According to HSE06, the (10-10) surface plane of TiNiSi (P-62m, #189) (10.5 Å slab) has a N(E) within ~0.2 eV of E_F of 0.365 states/eV per atom.
At the r²SCAN level, the (100) surface plane of Au3InGaSb (P2_1/m, #11) (7.7 Å slab) (remark: doubtful) shows a N(E) within ~0.2 eV of E_F of 0.334 states/eV per atom.
At the rVV10 level, a sheet of DySBr (Pmmn) (2 layers) (remark: doubtful: the run may have ended in a false, metastable or unconverged electronic or spin state) shows a N(E) within ~0.2 eV of E_F of 1.263 states/eV per atom and a spin polarization P close to the Fermi level of -99.80 %.
At the HSE12 level, a (001) film of MoNiB2 (about 13 Å thick (on the ordered crystal's own axes), with Ir for the outermost Ni) shows a N(E) within ~0.2 eV of E_F of 0.245 states/eV per atom.
At the r²SCAN level, a (11-20)-oriented film of YHf2N3 (thickness ≈ 10 Å, indices referred to the ordered cell, La substituted for the outermost Y) shows a N(E) within ~0.2 eV of E_F of 0.364 states/eV per atom.
According to r2SCAN+SOC, the (10-10) surface plane of Pt3Te2 (R32, #155) (7.8 Å slab) has a N(E) within ~0.2 eV of E_F of 0.407 states/eV per atom.
At the HSE06 level, the (100) surface plane of AuAg4In (Cmmm, #65) (6.1 Å slab) (remark: doubtful) shows a N(E) within ~0.2 eV of E_F of 0.244 states/eV per atom.
At the vdW-DF3-opt2 level, MgZr2Au3 (P4/mmm) shows a N(E) within ~0.2 eV of E_F of 0.770 states/eV per atom.
At the PBEsol level, Mg2ZnSi (Amm2, #38) shows a N(E) within ~0.2 eV of E_F of 0.284 states/eV per atom, an average v_F of 8.779 10⁵ m/s, a shear modulus (VRH average) of 32.92 GPa, a polycrystalline Young's modulus (Hill) of 83.29 GPa, a Poisson's ratio (Voigt–Reuss–Hill average) of 0.265 and a longitudinal acoustic velocity (polycrystalline average) of 5.685 km/s.
At the PBEsol level, D03 Mg3Tb (remark: doubtful) shows a N(E) within ~0.2 eV of E_F of 2.090 states/eV per atom, an average v_F of 1.289 10⁵ m/s and a spin polarization P close to the Fermi level of -79.00 %.
According to PBEsol, CdCoOS (P4/nmm, #129) has a N(E) within ~0.2 eV of E_F of 0.626 states/eV per atom, a spin polarization P close to the Fermi level of -24.88 %, a shear modulus (VRH average) of 17.04 GPa, a polycrystalline Young's modulus (Hill) of 48.17 GPa, a single-crystal elastic constant C11 of 242.3 GPa and a single-crystal elastic constant C12 of 121.2 GPa.
At the rev-vdW-DF2 level, the (11-20) surface plane of Hf2GaC (R-3m, #166) (9.8 Å slab) shows a N(E) within ~0.2 eV of E_F of 0.588 states/eV per atom.
At the PBEsol level, the (100) surface plane of CaZrP (P4/nmm, #129) (6.2 Å slab) shows a N(E) within ~0.2 eV of E_F of 1.008 states/eV per atom.
At the PBEsol level, the (10-11) surface plane of HfMn6Sn6 (P6/mmm, #191) (8.2 Å slab) shows a N(E) within ~0.2 eV of E_F of 0.643 states/eV per atom, a spin polarization P close to the Fermi level of 4.87 % and a largest on-site spin moment of 2.900 μ_B.
At the HSE06 level, Y5PdAl4 (P4/mmm, #123) shows a N(E) within ~0.2 eV of E_F of 0.281 states/eV per atom.
According to r²SCAN, a (10-11) film of Ni2AuIn4 (about 7 Å thick (on the ordered crystal's own axes), with Sn for the outermost In) (remark: doubtful) has a N(E) within ~0.2 eV of E_F of 0.528 states/eV per atom.
According to HSE12s, the (110) surface plane of Nb2CN (Cmc2_1, #36) (8.2 Å slab) has a N(E) within ~0.2 eV of E_F of 0.320 states/eV per atom.
At the r2SCAN+SOC level, the (100) surface plane of Y5AsSb4 (I4/mmm, #139) (8.6 Å slab) shows a N(E) within ~0.2 eV of E_F of 0.164 states/eV per atom.
At the r²SCAN level, the (100) surface of Au6AgIn2 (P42/mnm) (8.9 Å film) shows a N(E) within ~0.2 eV of E_F of 0.324 states/eV per atom.
At the HSE06 level, MgTaGe (P4/nmm, #129) shows a N(E) within ~0.2 eV of E_F of 0.305 states/eV per atom.
According to r²SCAN, the (100) surface plane of TaW5Mo (Fmm2, #42) (7.9 Å slab) has a N(E) within ~0.2 eV of E_F of 0.805 states/eV per atom.
At the BLYP level, the (101) surface plane of Sr2CaAu2 (P4/mbm, #127) (11.8 Å slab) shows a N(E) within ~0.2 eV of E_F of 0.582 states/eV per atom.
According to PBEsol, the (10-10) surface of V2FePt6 (P-62m) (12.7 Å film) (remark: not the ground state; doubtful: the cells may be in different spin or electronic states, so their differences needn't come from the stated change) has a N(E) within ~0.2 eV of E_F of 0.868 states/eV per atom, a spin polarization P close to the Fermi level of -16.02 % and a largest on-site spin moment of 3.023 μ_B.
At the vdW-DF-C09 level, PtAgCu5Al (R3m, #160) shows a N(E) within ~0.2 eV of E_F of 0.348 states/eV per atom.